{"formula": "MoIr7", "sg": "No. 225", "case": "Ag_Ir center (next to 12 Ir), 1 out of 28", "xc": "PBEsol", "remark": "doubtful", "substitution energy [eV]": 1.39}
{"formula": "Zr3CrAl2C2", "sg": "No. 156", "case": "Mn_Cr center, 1 out of 4", "xc": "r²SCAN", "substitution energy [eV]": -0.14}
{"formula": "Ni3CuAl4", "sg": "No. 47", "case": "Ge_Al center (next to 8 Ni), 1 out of 16", "xc": "SevenNet-l3i5 (machine-learned potential)", "substitution energy [eV]": 1.22}
{"formula": "La2AuGa7", "sg": "P-4m2", "case": "Cu substituting for Au, 1 in 4", "xc": "PBEsol", "substitution energy [eV]": 0.57}
{"formula": "CaYS2", "sg": "No. 166", "case": "Pb_Ca center, 1 out of 7", "xc": "LDA", "remark": "doubtful: it includes the strain energy of another functional's geometry", "substitution energy [eV]": 4.25}
{"formula": "PtSi3As2", "sg": "P1", "case": "Pd substituting for Pt (site 2 of 2), 1 in 6", "xc": "PET-OMAD-S (machine-learned potential)", "substitution energy [eV]": 0.78}
{"formula": "La6RhSb2", "sg": "No. 157", "case": "Pb_Sb center, 1 out of 6", "xc": "r²SCAN", "remark": "doubtful: it includes the strain energy of another functional's geometry", "substitution energy [eV]": 1.22}
{"formula": "Cr3Mn3Te8", "sg": "No. 166", "case": "Mg_Mn center (6-fold site), 1 out of 6", "xc": "r²SCAN", "substitution energy [eV]": -0.63}
{"formula": "Mn3Co4Si", "sg": "No. 139", "case": "Ni_Mn center (site 1 of 2), 1 out of 12", "xc": "PBEsol", "substitution energy [eV]": 0.51}
{"formula": "ZrNi2Si2", "sg": "No. 139", "case": "Ir_Si center, 1 out of 10", "xc": "PBEsol", "substitution energy [eV]": 2.07}
{"formula": "La2Ag4InGa3", "sg": "P-4m2", "case": "Si substituting for In, 1 in 4", "xc": "HSE06", "remark": "doubtful: it includes the strain energy of another functional's geometry", "substitution energy [eV]": 0.24}
{"formula": "Ta3S4", "sg": "No. 176", "case": "Se_S center (6-fold site), 1 out of 16", "xc": "PBEsol", "substitution energy [eV]": 0.94}
{"formula": "C14 TiZn2", "case": "Ni_Zn center (12-fold site), 1 out of 24", "xc": "HSE06", "substitution energy [eV]": -0.09}
{"formula": "Ca2Cu4Si3P", "sg": "No. 99", "case": "Se_P center, 1 out of 4", "xc": "PBEsol", "substitution energy [eV]": 0.29}
{"formula": "thortveitite (Sc2Si2O7)", "sg": "C2/m", "case": "Br substituting for O (site 3 of 3), 1 in 21", "xc": "r²SCAN", "substitution energy [eV]": 6.84}
{"formula": "Fe3Ge", "sg": "Pm-3m", "case": "Ni substituting for Ge, 1 in 8", "xc": "PBEsol", "substitution energy [eV]": 0.39}